Computed values

Compound, Functional, Remark, ΔE_rxn (species adsorbed separately) [eV]
"loss of one N atom from adsorbed N2O to the Ru(0001) surface, leaving NO* and N*", RPBE//rev-vdW-DF2, not checked against measurements, -2.19
"loss of one H atom from adsorbed HN(CH3)2 to the Mo(110) surface, leaving CH3NHCH2* and H*", RPBE//rev-vdW-DF2, not checked against measurements, -0.39